First-principles data

## amorphous 3:1:1 indium-gallium-zinc oxide, O atom (of those within 4 Å) whose 1s level changes most at an O vacancy (charge 0)
r2SCAN with half a core hole results
remark: such values missed their lab check; a learned potential made the glass; some sites may ionize in a larger cell; some sites include a lasting rearrangement of the glass
average shift in the center of gravity of the O K-edge absorption spectrum relative to the same atom without the defect (16 sites): -0.16 eV
shift in the centre of gravity of the O K-edge absorption with respect to the same atom in the absence of the defect, minimum across 16 sites: -0.70 eV
highest value over 16 sites of the oxygen K-edge X-ray absorption centroid shift, referenced to the same atom without the defect: 0.24 eV
O K-edge NEXAFS centroid shift scatter (1σ, N = 16 sites): 0.26 eV
shift of the centroid of the O K-edge absorption (relative to the same atom without the defect, mean over the 3 sites where it's bonded to 3 In): -0.24 eV
mean O K-edge XAS centroid shift for the 3 sites bonded to 3 In and 1 Ga, relative to the same atom in the defect-free structure: -0.44 eV